Formula & Space group & experiment & Theory & R2SCAN gap with the coupling [eV] \\
\hline
Si2H6S & Pbcn & - & r²SCAN + SOC & 4.94 \\
Ba$_{2}$AgP & R3m & - & r²SCAN + SOC & 0.96 \\
Na$_{5}$AuO$_{4}$ & C2/m & - & r²SCAN + SOC & 2.19 \\
chalcostibite CuSbS$_{2}$ & Pnma & band gap = 1.5 eV & r²SCAN + SOC & 0.99 \\
NaAgPbF$_{6}$ & P4$_{2}$nm & - & r²SCAN + SOC & 0.77 \\
apatite-type Sr$_{5}$V$_{3}$O$_{12}$Br & - & - & r²SCAN + SOC & 4.21 \\
monoclinic ZnMoO$_{4}$ & - & band gap = 3.22 eV (wolframite) & r²SCAN + SOC & 2.52 \\
Sr$_{2}$ZnAs$_{2}$ & Ibam & - & r²SCAN + SOC & 0.76 \\